Simulation summary

formula; space group; system; method; result
B₅CGd; P4mm; -; MACE-MPA-0 (machine-learned potential); lowest q = 0 optical phonon frequency ν_opt (minus sign if imaginary) 14.15 cm⁻¹
MoO₆W; P4cc; +1% (001) biaxial strain, out-of-plane dimension fixed; HSE06@PBE; calculated electronic band gap 2.30 eV